First-principles data

We ran r2SCAN on barium dititanate (Pnma, no. 62) and found that its mean electron effective mass is 2.20 m_e.

We ran r2SCAN on ZrPt2Ag (P4/mmm) and found that its electrons per atom (filled shells, Zr 4d) is 2.9, its band centre from the Fermi level (filled shells, Zr 4d) is -3.55 eV, its electrons per atom (filled shells, Pt 5d) is 9.0, its band centre from the Fermi level (filled shells, Pt 5d) is -3.56 eV, its electrons per atom (filled shells, Ag 4d) is 9.8 and its band centre from the Fermi level (filled shells, Ag 4d) is -5.15 eV.

When C11H9F2N3O2 (P2_1, no. 4) is calculated with r2SCAN, the r2SCAN gap without the coupling is 4.21 eV.

We ran r2SCAN on CsIrPbH6 (P3m1, no. 156) and found that its mean Bader basin volume (Cs) is 39.0 Å³, its mean Bader basin volume (Ir) is 20.9 Å³, its mean Bader basin volume (Pb) is 28.5 Å³ and its mean Bader basin volume (H) is 8.7 Å³.

When CsRbV2Br8 (R-3, no. 148) is calculated with HSE06, the calculated band gap is 3.22 eV.

When La3Ag3In8 (Immm, no. 71) is calculated with r2SCAN, the shear modulus is 34.5 GPa, the Young's modulus is 87.7 GPa, the Poisson ratio is 0.27, the density is 7.86 g/cm³, the hydrostatic bulk modulus is 64.1 GPa and the universal anisotropy index is 0.65.

When Ba2PdPt4Ge3 (P-4m2, no. 115) is calculated with HSE06, the calculated band gap is 0.00 eV.

We ran r2SCAN on TaIrSn (F-43m, no. 216) and found that its mean electron effective mass is 0.32 m_e.